Computed values

Within PET-OMat-S (machine-learned potential), KCo₂Hg₉ (P6/mmm, no. 191) (uniaxial strain ∥ [1-100]: -1%) is found to have an energy relative to the unstrained cell of 0.220 meV/atom and a uniaxial stress, positive in tension of -0.268 GPa. Within PET-OMAD-S (machine-learned potential), gamma-Nb4N3 (I4/mmm) (-0.8% biaxial strain in the (001) plane) is found to have an energy relative to the unstrained cell of 2.894 meV/atom and a mean in-plane stress, positive in tension of -5.065 GPa. Within r2SCAN meta-GGA, Mg3Al4 (C2/m) (-1% biaxial strain in the (001) plane) (remark: doubtful: it includes the strain energy of another functional's geometry) is found to have an energy relative to the unstrained cell of 4.192 meV/atom. Within r2SCAN+rVV10, Zn₂InAlO₅ (P6₃/mmc, no. 194) (under biaxial strain of -1% in the (0001) plane) is found to have an energy relative to the unstrained cell of 2.153 meV/atom and a mean in-plane stress, positive in tension of -3.099 GPa.